According to DFT-PBEsol, ZrTiO4 (zirconium titanate) in P-4m2 (at 6 GPa) has a change in volume of -3.044 %.
At the DFT-PBEsol level, rhombohedral LaAlO3 in R-3c (at 6 GPa) shows a change in volume of -2.830 %.
At the DFT-PBEsol level, scheelite strontium tungsten oxide in I4_1/a (at 5 GPa) shows a change in volume of -5.909 %.
According to DFT-PBEsol, Br2N2Sr2Ti in I4/mmm (at 20 GPa) has a change in volume of -19.26 %.
According to DFT-PBEsol, Ga2Se3 (gallium sesquiselenide) in P6_122 (at 3 GPa) has a change in volume of -7.317 %.
At the DFT-PBEsol level, CSi3 in R3m (at 20 GPa) shows a change in volume of -15.83 %.
According to r2SCAN+D3(BJ), CGe2Si in P-6m2 (at 0.5 GPa) has a change in volume of -4.175 %.
At the DFT-PBE level, AsGaInSb in R3m (at 2 GPa) shows a change in volume of -3.860 %.
At the DFT-PBE level, GeNi4Si in P-6m2 (at 9 GPa) shows a change in volume of -4.239 %.
According to DFT-PBEsol, GePt2 in P6_3/mmc (at 5 GPa) has a change in volume of -2.613 %.
According to DFT-PBE, Ca2O6SbTa in I4/m (at 2 GPa) has a change in volume of -1.512 %.
At the DFT-PBE level, Cl3P3Pb2Ti2 in P-6m2 (at 1.5 GPa) shows a change in volume of -3.147 %.
At the DFT-PBE level, AlC4SiTi6 in P-6m2 (at 4 GPa) shows a change in volume of -2.225 %.
According to DFT-PBEsol, AsBrFe2 in P-6m2 (at 5 GPa) has a change in volume of -6.792 %.
At the DFT-PBE level, MoO9W2 in P4/mmm (at 3 GPa) shows a change in volume of -1.291 %.
At the DFT-PBEsol level, Mn2OSe in R-3m (at 5 GPa) shows a change in volume of -4.181 %.
At the DFT-PBEsol level, Al2C2La3Mn3 in P-4m2 (at 4 GPa) shows a change in volume of -5.899 %.
According to DFT (r2SCAN), CMo2NTi2 in I-4m2 (at 3 GPa) has a change in volume of -1.601 %.
According to DFT-PBE, CdS (cadmium monosulfide) in P6_3mc (at 4.5 GPa) has a change in volume of -6.906 %.
At the DFT-PBEsol level, Ag2SeP in R-3m (at 7.5 GPa) shows a change in volume of -6.219 %.
According to rev-vdW-DF2, STaTe3W in P3m1 (at 2 GPa) has a change in volume of -4.367 %.
According to DFT (r2SCAN), hexagonal Na3Sb in P63/mmc (at 1.5 GPa) has a change in volume of -5.944 %.
At the DFT-PBEsol level, Ge2Ni7Si2 in P3m1 (at 8 GPa) shows a change in volume of -3.744 %.
According to DFT-PBEsol, BaMgBiCl in P4/nmm (at 1 GPa) has a change in volume of -3.554 %.
According to DFT-PBEsol, TiSi2C2Sn in P3m1 (at 2 GPa) has a change in volume of -1.356 %.
According to DFT-PBE, Bi5Hf3La in P-62m (at 1.5 GPa) has a change in volume of -3.722 %.
At the PBE+D3(BJ) level, CdSnMgO3 in P4mm (at 4 GPa) shows a change in volume of -5.786 %.
At the DFT-PBE level, MoN6W5 in P-6m2 (at 5 GPa) shows a change in volume of -1.325 %.
According to PBE+D3(BJ), SnZnO2 in P4mm (at 4 GPa) has a change in volume of -11.67 %.
According to DFT-PBE, Bi2CdS4 in I-42d (at 2 GPa) has a change in volume of -4.405 %.
According to DFT-PBEsol, anatase titanium(IV) oxide (at 4 GPa) has a change in volume of -2.152 %.
According to PBE+D3(BJ), HfTe2 in P-3m1 (at 6 GPa) has a change in volume of -11.44 %.